DFT results

r2SCAN+rVV10 run on W dopant at the coincidence-site-lattice interface between Mo(110) and two stacked graphene sheets, most stable site, one solute atom per 1.12 nm², matched at 16:22 surface cells, rotated by 6.2°, graphene strained by -0.1% and -2.6% (remark: an idealized interface, with no sites tried inside the graphene) finished: nearest Mo neighbor distance of the W solute = 2.66 Å, QTAIM charge of the W solute = -0.12 e, Hirshfeld magnetic moment of the W solute = 0.00 μB, V_Voronoi of the W solute = 15.5 Å3